Simulation summary

Within DFT (PBE), wurtzite AlN (+3% biaxial strain parallel to (0001)) is found to have a computed minimum direct energy gap of 3.874 eV. Measurements on unstrained AlN (wurtzite, P63mc) find a band gap of 6.2 eV (298 K).
Within DFT (PBE), monoclinic TiVO₄ in No. 8 (-1.2% biaxial strain parallel to (010)) is found to have a magnetic moment of 0.2 μB per atom.
Within GLLB-SC, Sc8AlInN10 in P2/m is found to have a computed VBM–CBM gap of 1.7 eV.
rhombohedral KNbO₃ was studied in PBE0@PBE, where its computed minimum direct energy gap equals 5.496 eV.
Within DFT (PBE), Mn3ZnC in Pm-3m (spins alternating (111) planes) is found to have a magnetic moment of 0.0 μB per atom. Experimentally, Mn3ZnC (perovskite, Pm-3m) has a saturation moment per atom of 0.6 μB.
orthorhombic ZrNbSi₂ in No. 47 was studied in DFT (PBE), where its mean density of states in a window of roughly ±0.2 eV centred on EF equals 0.574 states/eV per atom and its average band velocity magnitude at EF equals 5.189 10⁵ m/s.
Within PBE+D3(BJ), tetragonal Cu₂ZnSnO₄ in No. 99 is found to have a cell volume per atom of 14 Å3/atom.
orthorhombic Mn₂AlO₅ in No. 63 was studied in PBE+U, where its formation energy per atom equals -2.3 eV per atom.